Simulation summary

At the optB88-vdW level, LaRuGe [P4/nmm, No. 129] (remark: doubtful: it includes the strain energy of another functional's geometry) shows a heat of formation of -0.64 eV per atom. At the OFR2 level, In3Ga4AlAs8 [Pm] (+2% biaxial strain in the (010) plane) shows an atomic volume of 25.2 Å^3/atom. According to MACE-MPA-0 (machine-learned potential), SmMnGa [P4/nmm, No. 129] has a Voigt–Reuss–Hill shear modulus of 24.23 GPa, a polycrystalline Young's modulus (Hill) of 62.48 GPa, an elastic stiffness coefficient c11 of 73.11 GPa, an elastic stiffness coefficient c12 of 26.94 GPa, an elastic stiffness coefficient c13 of 43.42 GPa and an elastic stiffness coefficient c33 of 77.01 GPa. At the GGA-PBEsol level, Mn7Ni3 [C2/m, No. 12] (remark: not the ground state; doubtful) shows a min. optical phonon freq. at Γ (imag. as negative) of 144.3 1/cm. At the r2SCAN+rVV10 level, ZrTiWTe6 [P-31c] shows a density ρ of 7.253 g/cc, an average nearest-neighbor distance ⟨dNN⟩ of 2.778 angstrom, an a-axis lattice constant of 6.511 angstrom and a c of 13.58 angstrom. According to r²SCAN, Ti5Ru6 [Immm, No. 71] (ε_biax = -1% in the (100) plane) has a N(E) within ~0.4 eV of EF of 0.651 states/eV per atom, an E_strain of 3.523 meV per atom and an average in-plane stress (tensile positive) of -3.318 GPa. According to SevenNet-l3i5 (machine-learned potential), Y4CSn2 [I4/mmm, No. 139] has a heat of formation of -0.69 eV per atom. At the optB88-vdW level, C9H11ClN2O [P-1] (remark: doubtful) shows a harmonic mean of the directional hole effective masses of 1.970 mₑ. At the LAK level, Pb3SnHgTe5 [R3m] shows a calculated energy band gap of 0.15 eV. According to DFT-LDA, C4H5NO4S [P-1] has a calculated Eg^dir of 3.667 eV. At the GGA-PBEsol level, PtNi2Ga [I-4m2, No. 119] shows a heat of formation of -0.38 eV per atom. According to HSE, KFeAlH6 [P312, No. 149] has an atomic volume of 10.5 Å^3/atom. At the rVV10 level, ordered MoS1.75Te0.25 [P3m1, No. 156] shows an atomic volume of 19.4 Å^3/atom. At the GGA-PBEsol level, La3Pt2AuIn3 [P-62m] shows a min. optical phonon freq. at Γ (imag. as negative) of 63.53 1/cm. According to DD-RSH-CAM, alpha-CO [P2_13, No. 198] has a calculated Eg^dir of 13.00 eV and a median ħω of optical transitions of 18.67 eV. As measured, unstrained Gd2O3 (Ia-3) has a band gap of 5.3 eV (approximate). According to r²SCAN, hexagonal Gd2O3 [P-3m1] (+1.6% biaxial strain in the (11-20) plane, other dimensions held) has a calculated energy band gap of 4.12 eV.